With r²SCAN, we obtain for hexagonal PtAu5 (P-62m) (ε_[1-100] = -1%, uniaxial) a mean strain normal to the load axis of 0.371 %.
With PET-MAD-S 1.6 (machine-learned potential), we obtain for monoclinic Be2Ge2P3Bi (C2) a formation energy from the elements of -0.13 eV atom⁻¹.
Calculations on triclinic CdTiO3 (cadmium metatitanate) (P-1) (same cell size and shape as CuTiO3) with r²SCAN yield a harmonic average of the effective mass of holes over crystal directions of 1.589 m₀.
With r²SCAN, we obtain for trigonal Ag4CuIn3 (P3m1) an average volume per atom of 19.0 Å³ per atom.
Calculations on monoclinic MoSn3S6Se2 (C2/m) with MACE-MPA-0 (machine-learned potential) yield a lowest q = 0 optical phonon frequency ν_opt (minus sign if imaginary) of -67.29 cm^-1.
With r²SCAN, we obtain for orthorhombic VGe2 (vanadium digermanide) (Pnma) an average DOS within approximately ±0.4 eV of the Fermi level of 0.665 states/eV per atom.
In experiments on SiC (cubic, beta, F-43m), the formation enthalpy is -65.3 kJ/mol (298.15 K). With SevenNet-l3i5 (machine-learned potential), we obtain for 51R-carborundum (R3m) a formation energy from the elements of -0.27 eV atom⁻¹.
With GGA-PBEsol, we obtain for orthorhombic CoPd2 (Immm) ((001) in-plane biaxial strain of +2.25%, no out-of-plane cell relaxation) an average DOS within approximately ±0.2 eV of the Fermi level of 1.012 states/eV per atom, an average Fermi velocity of 3.129 10⁵ m/s, a spin polarization P close to the Fermi level of -72.78 %, a maximum spin magnetic moment on a single atom of 2.057 μ_B, a magnetocrystalline anisotropy energy (MAE, easy axis positive) of 0.042 meV/atom and a magnetocrystalline anisotropy constant K (K > 0 for an easy axis) of 0.486 MJ/m³.
With GGA-PBEsol, we obtain for tetragonal ordered Cd0.4Mg0.6Te (I-4m2) a formation energy from the elements of -0.64 eV atom⁻¹.
Calculations on orthorhombic Hf2SnO (Fdd2) (P = 8 GPa) with r²SCAN yield an average DOS within approximately ±0.2 eV of the Fermi level of 0.224 states/eV per atom.
With HSE06+D3, we obtain for trigonal In4Ga2Te3Se3 (P3m1) (biaxially strained by -1.2% in the (0001) plane) a calculated lowest direct bandgap of 1.271 eV, a strain energy E_s of 2.443 meV/atom and a mean biaxial stress (tension positive) of -1.226 GPa.
With r2SCAN+D3(BJ), we obtain for rhombohedral Ti2PSe2 (R-3m) (remark: doubtful: it includes the strain energy of another functional's geometry) a formation energy from the elements of -1.31 eV atom⁻¹.
Calculations on rhombohedral PbZnTe2 (R3m) with HSE06+D3 yield a calculated band gap E_g of 1.16 eV.
Calculations on MgCs2SiTeSe3 (Cm) with PET-OMat-S (machine-learned potential) yield a formation energy from the elements of -0.94 eV atom⁻¹.
With HSEsol+SOC, we obtain for rhombohedral CaPt4In2Sn (R-3m) (same cell size and shape as CaAu4In2Sn) (remark: doubtful: it relaxed to a cell whose proportions differ from the given one's by over 8%) an average DOS within approximately ±0.2 eV of the Fermi level of 0.255 states/eV per atom.
Calculations on orthorhombic CuAlTe2 (copper aluminium ditelluride) (Fdd2) with r²SCAN yield an average volume per atom of 27.4 Å³ per atom.
Calculations on trigonal Cu2SnSTe2 (P3m1) with r²SCAN yield a lowest q = 0 optical phonon frequency ν_opt (minus sign if imaginary) of -40.70 cm^-1.
Calculations on CS2 (Cmce) (at 3 GPa) with r2SCAN+D3(BJ) yield a calculated lowest direct bandgap of 2.587 eV.
With GGA-PBEsol, we obtain for triclinic ordered Ba0.5Sr0.5Sc2O4 (P1) a ρ of 3.623 g cm⁻³, a mean nearest-neighbor separation of 2.045 angstrom, a length of lattice vector a of 5.622 angstrom, a lattice constant b of 5.679 angstrom, a c-axis lattice parameter of 8.741 angstrom and a mean distance between the scandium site and the 4 closest atoms of 1.975 angstrom.
With GGA-PBEsol, we obtain for rhombohedral Zr3TaCr8 (R3m) a formation energy from the elements of -0.06 eV atom⁻¹.
Calculations on tetragonal ordered Hf0.5Ti0.5Ir2Zn (I-4m2) (biaxially strained by +1.6% in the (001) plane) with GAM yield a calculated band gap E_g of 0.00 eV.
Calculations on trigonal ordered Hg0.25Zn0.75S0.75Te0.25 (P3m1) with Stillinger-Weber (force field) yield a lowest q = 0 optical phonon frequency ν_opt (minus sign if imaginary) of 49.34 cm^-1.
Calculations on trigonal ordered Mg0.25Zn0.75Se0.25Te0.75 (P3m1) with PET-MAD-S 1.6 (machine-learned potential) yield a compression modulus of 45 GPa.
With optB88-vdW, we obtain for La8W2Te4SeS (C2/m) (on the lattice of La8Sb2Te4SeS) a calculated band gap E_g of 0.00 eV.